According to r²SCAN, CmCoSi (space group Pnma, No. 62) has a volume of 17.0 Å³ per atom.